DFT results

| Crystal | Symmetry | System | Method | Result |
|---|---|---|---|---|
| CsCl-type MnNi | - | in the unit cell of MnZn | GGA-PBEsol | bulk modulus B$_{0}$ 119 GPa |
| CN$_{2}$Nb$_{4}$Si | C2/m, #12 | - | GGA-PBE | lattice constant a 10.33 Å; cell length b 3.094 Å; c 6.952 Å; ρ 6.693 g/cm3; mean nearest-neighbour distance 2.201 Å; conventional unit cell angle β 100.9 ° |